Simulation summary

- ScLiNa2P2 (space group Ibam, no. 72): HSEsol calculated direct band gap 1.78 eV, calculated density 2.08 g/cm³
- LiAlC (space group R-3m): DFT-HSE06 calculated direct band gap 2.58 eV
- Au3NaO2 (space group Ibam, no. 72): DFT-HSE06 calculated direct band gap 1.77 eV, calculated density 10.88 g/cm³, energy relative to the most stable decomposition products 144 meV per atom
- rhombohedral LaOF (space group R-3m, no. 166): HSE06+D3 calculated direct band gap 5.88 eV, calculated density 6.22 g/cm³, energy relative to the most stable decomposition products -55 meV per atom; vs expt.: LaOF (CaF2 type, Fm-3m): density = 6 g/cm³ (X-ray density from lattice constants, X-ray diffraction)
- NbLuYb2O6 (space group R3, no. 146): DFT-r2SCAN calculated direct band gap 0.53 eV
- Tl2SbAsO6 (space group P-31c): DFT-HSE06 calculated direct band gap 3.55 eV
- Fe3La5O12 (space group P1, no. 1): DFT-PBE calculated direct band gap 0.32 eV
- BNTe3 (space group P321, no. 150): DFT-r2SCAN calculated direct band gap 0.66 eV
- BiLaK2Te4 (space group R-3m, no. 166): HSE06+D3 calculated direct band gap 1.78 eV, calculated density 5.50 g/cm³
- AuCN (space group P6mm, no. 183): DFT-HSE06 calculated direct band gap 2.52 eV
- Tl2AgAlF6 (space group Fm-3m): DFT-HSE06 calculated direct band gap 4.91 eV
- CuAc2O4 (space group I4/mmm, no. 139): DFT-HSE06 calculated direct band gap 3.28 eV, calculated density 9.52 g/cm³
- SnCuNaSe2 (space group P63mc, no. 186): DFT-HSE06 calculated direct band gap 1.15 eV, calculated density 5.11 g/cm³, energy relative to the most stable decomposition products 25 meV per atom
- Mn3Na2Cl8 (space group R-3m, no. 166): DFT-HSE06 calculated direct band gap 5.20 eV, calculated density 2.57 g/cm³
- MnNaP (space group P4/nmm, no. 129): DFT-HSE06 calculated direct band gap 2.18 eV, calculated density 3.08 g/cm³; vs expt.: density = 3.13 g/cm³ (Cu2Sb type, measured density)
- LuLaN2 (space group R-3m, no. 166): DFT-HSE06 calculated direct band gap 1.13 eV, calculated density 8.95 g/cm³, energy relative to the most stable decomposition products 83 meV per atom
- Be2BaAs2 (space group I4/mmm, no. 139): DFT-r2SCAN calculated direct band gap 0.54 eV
- Sn2InCsTe6 (space group P-31m, no. 162): HSEsol calculated direct band gap 0.81 eV, calculated density 5.00 g/cm³, energy relative to the most stable decomposition products 71 meV per atom
- PdNiCs2F6 (space group P4/mmm, no. 123): r2SCAN+U calculated direct band gap 1.89 eV
- InRbTe2 (space group I4/mcm, no. 140): DFT-PBE calculated direct band gap 1.34 eV
- TiSrSiO5 (space group C2/c, no. 15): DFT-HSE06 calculated direct band gap 4.60 eV
- NbK3Se4 (space group I-43m, no. 217): DFT-PBE calculated direct band gap 1.71 eV
- CdCaSrP2 (space group Cmc21, no. 36): HSEsol calculated direct band gap 1.84 eV, calculated density 4.13 g/cm³, energy relative to the most stable decomposition products -27 meV per atom
- TlBO3 (space group R-3c, no. 167): DFT-HSE06 calculated direct band gap 2.79 eV